First-principles data

Q: What does DFT-HSE06 give for Tc on C's site in C (Fd-3m) (charge 0, spin 1/2, about D2d symmetry, nucleus: Tc with 12 C at 1.83 to 2.59 Å, part of the defect and with the most spin) (remark: not checked against measurements)?
A: The quadrupole coupling constant CQ of ⁹⁹Tc is -44.7 MHz and the quadrupolar asymmetry parameter ηQ is 0.00.

Q: What does DFT-r2SCAN give for an In atom (bonded to 7 O; 3.45 Å from the defect) at an O vacancy holding two H (charge +2; as one H on metal and a hydroxyl; the missing O was bonded to 2 Ga; nearest metals Ga at 1.8 Å, Ga at 2.0 Å, Ga at 2.7 Å, In at 3.3 Å and In at 3.5 Å) in amorphous In-Ga oxide (In:Ga = 1:2) (remark: such values missed their lab check, which had only other elements; a learned potential made the glass)?
A: The ¹¹⁵In NQCC (C_Q) is -91 MHz and the ηQ is 0.23.